Be3ZnSe4 (P-43m, no. 215), carriers: holes / a model fitted to full electron-phonon transport (PBEsol, on bands fitted to HSE06's, with spin-orbit coupling) / peak directionally averaged thermoelectric power factor for holes, predicted by a model fit to full matrix elements: 14 μW/(cm K²)